Calculated properties

1. Hf2ZrTaN4 in P2/m, No. 10: DFT (r2SCAN) states at the Fermi level 0.34 per eV per atom
2. Ba2BiAlS5 in Cmc2_1, No. 36: r2SCAN shifted to the HSE06 gap+SOC refractive index at long wavelengths 2.50, electronic permittivity 6.24, refractive index at 589 nm 2.74, birefringence at long wavelengths 0.096, birefringence at 589 nm 0.144, onset of direct absorption at 1 per μm 2.49 eV
3. MnGaBrCl4 in C2/m, No. 12: hybrid DFT (HSE06) sizes of the largest moments within atomic spheres (Mn) 4.44 μB
4. C6H5ClN6 in Pc, No. 7: r2SCAN+rVV10 hole mass (along b) 1.2 m_e, hole mass (along a) 1.4 m_e
5. Ba2CaPo3 in P-3m1, No. 164: r2SCAN+rVV10 mean Bader charge (Ba) 1.37 e, mean Bader charge (Ca) 1.47 e, mean Bader charge (Po) -1.40 e
6. NaCu2VSe4 in P-42m, No. 111: r2SCAN+rVV10 nearest neighbours (V–Se) 2.33 Å, nearest neighbours (Cu–Se) 2.38 Å, nearest neighbours (Na–Se) 2.86 Å
7. Rb2NiTiS4 in P-1, No. 2: r2SCAN+rVV10 shifted to the HSE06 gap refractive index at 589 nm (perpendicular to the ab plane) 2.09, refractive index at 589 nm (at 23° from a) 2.14, refractive index at 589 nm (at 38° from b) 2.48
8. SrCl2F8 in I422: r2SCAN shifted to the HSE06 gap refractive index at long wavelengths 1.66, electronic permittivity 2.76, refractive index at 589 nm 1.69, birefringence at long wavelengths 0.204, birefringence at 589 nm 0.219, Abbe number 32
9. zinc silicate-V: DFT (r2SCAN) mean Bader charge (Zn) 1.39 e, mean Bader charge (Si) 3.30 e, mean Bader charge (O) -1.52 e
10. Y3RuIn2 in Cmmm, No. 65: DFT (r2SCAN) wavelength (dip in reflectance) 540 nm, reflectance (dip in reflectance) 48 %
11. Cs2TeI4Br2 in I4/mmm: r2SCAN+rVV10 shifted to the HSE06 gap refractive index at long wavelengths 2.42, electronic permittivity 5.84, refractive index at 589 nm 2.97, birefringence at long wavelengths 0.276, birefringence at 589 nm 0.697, onset of direct absorption at 1 per μm 2.29 eV
12. FeGaRuO6 in P-31c, No. 163: r2SCAN+U field gradient Vzz (Fe) -0.22 ×10²¹ V/m², field gradient's asymmetry (Fe) 0.00, field gradient Vzz (Ga) 0.92 ×10²¹ V/m², field gradient's asymmetry (Ga) 0.00, quadrupole coupling size (Ga) 3.80 MHz, highest NQR line (Ga) 1.90 MHz
13. NbCoSi in P4/nmm, No. 129: DFT (r2SCAN) resistivity times mean free path along worst axis 26.4 ×10⁻¹⁶ Ω m²
14. francisite-type BiCu3O2(SeO3)2I: r2SCAN+rVV10 shifted to the HSE06 gap refractive index at 589 nm (along a) 2.39, refractive index at 589 nm (along b) 2.31, refractive index at 589 nm (along c) 2.20
15. YTa2Co9 in R-3m, No. 166: DFT (r2SCAN) mean Bader basin volume (Y) 13.5 Å³, mean Bader basin volume (Ta) 15.1 Å³, mean Bader basin volume (Co) 12.7 Å³
16. TaPdB in Cmcm, No. 63: DFT (r2SCAN) (remark: metallic, and in good metals electrons carry most of the heat) bulk over shear modulus 1.95, longitudinal sound speed 5.71 km/s, transverse sound speed 3.15 km/s, mean sound speed 3.51 km/s, Debye temperature 452 K, minimum lattice thermal conductivity 1.2 W/(m K)
17. KSn2P2 in R-3m: r2SCAN+rVV10 interband ε2 (3 eV) 7.8, interband ε2 (5 eV) 12
18. K4AuBr2Cl in P2/m: r2SCAN+rVV10 shifted to the HSE06 gap onset of direct absorption at 1 per μm 3.82 eV, theoretical onset above band gap 0.00 eV, onset of direct absorption at 10 per μm 3.96 eV, direct absorption at 589 nm 0.00 per μm, efficiency of an ideal solar cell 0.5 μm thick by direct absorption 0.2 %
19. Mg3Ir3Cu2B in P-62m: DFT (r2SCAN) bulk modulus 167 GPa
20. US2I2 in C2/m: r2SCAN+rVV10 electron mass (at 8° from a) 8.7 m_e, electron mass (at 8° from the normal to the ab plane) 44 m_e
21. zirconium titanate in P1, No. 1: DFT (r2SCAN) elastic constant (C11) 335 GPa, elastic constant (C12) 138 GPa, elastic constant (C13) 155 GPa, elastic constant (C22) 291 GPa, elastic constant (C23) 104 GPa, elastic constant (C33) 358 GPa
22. Fe4Ru8GaSi3 in R-3m, No. 166: DFT (r2SCAN) shear modulus 133 GPa, Young's modulus 341 GPa, Poisson ratio 0.28, density 9.63 g/cm³, hydrostatic bulk modulus 260 GPa, universal anisotropy index 0.08
23. C16H13NO2S in Cc, No. 9: r2SCAN+rVV10 shifted to the HSE06 gap refractive index at 589 nm (at 18° from a) 1.59, refractive index at 589 nm (along b) 1.99, refractive index at 589 nm (at 24° from c) 2.38
24. Pu2(CN2)3 in C2/m, No. 12: DFT (r2SCAN) net moment 0.0 μB/atom